Q: What does PBEsol give for a (001)-oriented slab of intermetallic RhPt2 (about 12 Å thick)?
A: The electronic density of states near the Fermi level (within about 0.2 eV) is 1.926 states/eV per atom.